ordered Mg1.5Zn1.5Ag [Pmmm] was studied in r2SCAN, where its σ_abs/V for a small spherical nanoparticle in water at λ = 400–700 nm equals 8.4 μm²/μm³ and its σ_abs/V for a small spherical nanoparticle in water at λ = 700–1350 nm equals 2.5 μm²/μm³. Within r2SCAN, Cs6Au5H [C2/m] is found to have an electron occupation of the 5p subshell per cesium atom of 6.0, an occupied Cs 5p band center relative to the valence band maximum of -8.20 eV, an electron occupation of the 5d subshell per gold atom of 10, an occupied Au 5d band center relative to the valence band maximum of -1.84 eV, an electron occupation of the 1s subshell per hydrogen atom of 1.6 and an occupied H 1s band center relative to the valence band maximum of -0.09 eV. Ti8Zn [I4/mmm] was studied in r2SCAN, where its wavelength of the dip in R(λ) equals 430 nm and its reflectance at the dip equals 49 %. Within r2SCAN, Ti2W2Mn [I4/mmm] is found to have an average atomic basin volume of titanium from Bader analysis of 10.7 Å3, an average atomic basin volume of tungsten from Bader analysis of 19.1 Å3 and an average atomic basin volume of manganese from Bader analysis of 18.0 Å3. Within r2SCAN, orthorhombic lanthanum dititanate [Cmc2_1] is found to have a conduction-band density-of-states effective mass of 2.2 m0, an effective density of states in the conduction band at 300 K of 8.1e+19 cm^-3, a gap to the next-higher conduction band of 0.03 eV, a hole effective mass of 4.6 m0, a density of states effective mass of holes of 9.0 m0 and a Nv at 300 K of 6.7e+20 cm^-3. BaLaCuTeSeS [Pnma] was studied in r²SCAN+rVV10 shifted to the HSE06 gap, where its na(589 nm) equals 3.14, its b-axis refractive index at 589 nm equals 3.08 and its refractive index along the c axis at 589 nm equals 3.20. BaMgPd2Ga2 [P-3m1] was studied in r2SCAN, where its imaginary dielectric function ε2 (interband only) at 0.5 eV equals 23, its imaginary dielectric function ε2 (interband only) at 0.75 eV equals 27, its imaginary dielectric function ε2 (interband only) at 1 eV equals 30, its imaginary dielectric function ε2 (interband only) at 1.25 eV equals 20, its imaginary dielectric function ε2 (interband only) at 1.5 eV equals 15 and its imaginary dielectric function ε2 (interband only) at 2 eV equals 16. Within r²SCAN+rVV10 shifted to the HSE06 gap, RaBi2O4 [C2/m] is found to have a photon energy hν at the 1 per micron onset of direct absorption of 3.88 eV, a calculated absorption onset relative to the band gap of 0.19 eV, a photon energy hν at the 10 per micron onset of direct absorption of 4.18 eV, an absorption coefficient at 589 nm from direct transitions of 0.00 per μm and a theoretical maximum power conversion efficiency of a 0.5 μm thick solar cell from direct absorption of 0.3 %. La3NbSb5 [P63/mcm] was studied in r²SCAN+rVV10, where its electronic density of states N(EF) with SO coupling equals 0.49 per eV per atom. Au5Al [Cmmm] was studied in r2SCAN, where its reflectance at a wavelength of 450 nm equals 53 %, its reflectance at a wavelength of 550 nm equals 60 %, its reflectance at a wavelength of 633 nm equals 68 % and its reflectance at a wavelength of 650 nm equals 73 %. Within r²SCAN+rVV10, Bi2SeS2 [Immm] is found to have a conduction-band density-of-states effective mass of 0.70 m0, an effective density of states in the conduction band at 300 K of 1.5e+19 cm^-3, a gap to the next-higher conduction band of 0.35 eV, a hole effective mass of 0.30 m0, a density of states effective mass of holes of 0.92 m0 and a Nv at 300 K of 2.2e+19 cm^-3. SrCeAgSe2S [Cmcm] was studied in r²SCAN+rVV10, where its average Bader charge of Ag equals 0.16 e, its average Bader charge of Sr equals 1.55 e, its average Bader charge of Ce equals 1.79 e, its average Bader charge of Se equals -1.16 e and its average Bader charge of S equals -1.19 e. Within r2SCAN, Zr2OsPdSb2 [I-42d] is found to have an electron occupation of the 5s subshell per antimony atom of 1.5, an occupied Sb 5s band center relative to the valence band maximum of -9.96 eV, an electron occupation of the 5p subshell per antimony atom of 3.6 and an occupied Sb 5p band center relative to the valence band maximum of -3.36 eV. Ni5Al [Cmmm] was studied in r2SCAN, where its zz component of the Al electric-field-gradient tensor in its principal axis system equals -0.18 ×10²¹ V/m², its EFG asymmetry (Al) equals 0.53, its magnitude of CQ(Al) equals 0.654 MHz and its Al NQR frequency ν_NQR (highest line) equals 0.187 MHz. Gd2GeO5 [Pnma] was studied in r2SCAN, where its depth of the other spin channel's band edge below the valence band maximum equals 0.06 eV and its width of the fully spin-polarized energy window above the CBM equals 0.02 eV. Within r2SCAN, magnesium sulfide (MgS) [P6_3mc] is found to have a conduction-band density-of-states effective mass of 0.28 m0, an effective density of states in the conduction band at 300 K of 3.7e+18 cm^-3, a gap to the next-higher conduction band of 0.54 eV, a hole effective mass of 2.3 m0, a density of states effective mass of holes of 3.3 m0 and a Nv at 300 K of 1.5e+20 cm^-3. Within r²SCAN+rVV10, α-Bi2O2(SeO3) [Aem2] is found to have a calculated hydrostatic deformation potential of the lowest direct gap (dE/d ln V) of 5.69 eV and an incompressibility K of 50.2 GPa. gadolinium oxyselenide (Gd2O2Se) [P-3m1] was studied in r2SCAN, where its TN equals 7.1 K, its T_ord (mean field) equals 13 K, its Weiss temperature equals -32 K, its total magnon bandwidth W_mag equals 1.6 meV, its maximum spin wave speed c_max equals 0.73 km/s and its slowest spin-wave velocity vsw equals 0.33 km/s. Within r2SCAN, Mg2Pd5GeSi2 [P4/mbm] is found to have an electron occupation of the 3p subshell per silicon atom of 3.0 and a DOS-weighted average of E − EF over occupied Si 3p states of -4.50 eV. CaEuNBr [R3m] was studied in r²SCAN shifted to the HSE06 gap, where its refractive index at 589 nm (E ⊥ c) equals 2.57 and its refractive index along the c axis at 589 nm equals 2.50. CsAtO3 [R3m] was studied in r2SCAN, where its hole effective mass in the ab plane equals 0.95 m0 and its c-axis hole effective mass equals 0.50 m0. Within r2SCAN, Li4Pd3 [I4/mmm] is found to have an imaginary dielectric function ε2 (interband only) at 0.5 eV of 36, an imaginary dielectric function ε2 (interband only) at 0.75 eV of 16, an imaginary dielectric function ε2 (interband only) at 1 eV of 6.8, an imaginary dielectric function ε2 (interband only) at 1.25 eV of 8.3, an imaginary dielectric function ε2 (interband only) at 1.5 eV of 11 and an imaginary dielectric function ε2 (interband only) at 2 eV of 9.1. Sc2NiAuC [P4/mmm] was studied in r2SCAN, where its lightness in the CIE L*a*b* color space equals 75, its a* (CIELAB colour) equals -5, its yellowness (b*) equals 6 and its C* (CIELAB color) equals 8. Sr2Pt3O8 [C2/m] was studied in r2SCAN, where its electron effective mass along b equals 1.3 m0, its electron effective mass at 6° from [10−1] equals 2.9 m0 and its electron effective mass me* at 26° from the (001) normal equals 5.7 m0. Within r²SCAN+rVV10, ordered Zr0.5Ti0.5Te2 [P2/m] is found to have a worst-axis resistivity scaling figure of merit ρ0 × λ of 79.3 ×10⁻¹⁶ Ω m². Within r²SCAN+rVV10, Rb2SrInSb2 [Ibam] is found to have an ε′(633 nm) of 7.6 and an imaginary part of the dielectric function at 633 nm of 9.6. Within r2SCAN, TmAgSi [P-62m] is found to have an imaginary dielectric function ε2 (interband only) at 0.5 eV of 23, an imaginary dielectric function ε2 (interband only) at 0.75 eV of 15, an imaginary dielectric function ε2 (interband only) at 1 eV of 18, an imaginary dielectric function ε2 (interband only) at 1.25 eV of 25, an imaginary dielectric function ε2 (interband only) at 1.5 eV of 23 and an imaginary dielectric function ε2 (interband only) at 2 eV of 18. Within HSE06, nickel disulfide (NiS2) [P2_1/c] is found to have a calculated minimum direct energy gap of 1.76 eV, a calculated Eg^SOC of 1.39 eV and a calculated lowest direct energy gap with spin–orbit effects of 1.76 eV. As measured, NiS2 (vaesite, Pa-3) has a band gap of 0.3 eV (300 K, approximate value). Within r2SCAN, the 119Sn Mössbauer spectrum of MgIn3Sn4 [P4/mmm] is found to have a site-averaged isomer shift δIS (CaSnO3 or SnO2 reference) of 2.79 mm/s. Within r2SCAN, BaIr2In9 [P6/mmm] is found to have an electron occupation of the 5p subshell per indium atom of 2.1 and a DOS-weighted average of E − EF over occupied In 5p states of -3.58 eV. W5NiIr4 [P4/mmm] was studied in r2SCAN, where its ε′(633 nm) equals 2.4 and its imaginary part of the dielectric function at 633 nm equals 30. Cr2Te2BrCl [Pmm2] was studied in r²SCAN+rVV10, where its Cr 3d partial density of states at the Fermi level per eV per Cr atom equals 0.36, its Te 5s partial density of states at the Fermi level per eV per Te atom equals 0.039, its Te 5p partial density of states at the Fermi level per eV per Te atom equals 0.11, its Br 4p partial density of states at the Fermi level per eV per Br atom equals 0.042 and its Cl 3p partial density of states at the Fermi level per eV per Cl atom equals 0.036.